DFT results

formula, symmetry, system, theory, remark, theoretical E_LUMO − E_HOMO [eV]
wurtzite InN, P63mc, "point defect S_N, 12.5% S doping", PBE+D3(BJ), -, 0.000
NaNbO3, R3c, "N substituting for O, 16.7% N", mBJ, -, 0.000
rhombohedral B2NP, R3m, "neutral point defect B_P, periodic cell with 28 atoms", WC, -, 0.000
trigonal Sn3SSe5, P3m1, "point defect As_Se (site 5 of 5), 1/20 substitution", PBE+D3(BJ), "doubtful: the moment doesn't fit the electron count, so bands are partly filled on this k-mesh", 0.000